DFT results

| Compound | Functional | Remark | ΔE$_{rxn}$ (species adsorbed separately) [eV] |
|---|---|---|---|
| the reaction CH3CH* → CH3* + CH* on Al-terminated Al3Ti(110) | RPBE//rev-vdW-DF2 | not checked against measurements | 0.17 |
| carbon-depositing step CH$_3$C(C)C* → CH$_3$CC* + C* on the (0001) face of ruthenium | RPBE//rev-vdW-DF2 | not checked against measurements | -0.21 |
| SiH$_2$Cl* → SiHCl* + H* on Rh(211) | optB88-vdW//rev-vdW-DF2 | not checked against measurements; a bond is so stretched that an adsorbate may be little more than its pieces | -0.34 |
| elementary step Mo(OH)* + * → Mo* + OH* on Mo(321) | RPBE//rev-vdW-DF2 | this method puts whole depositions too far uphill | -0.31 |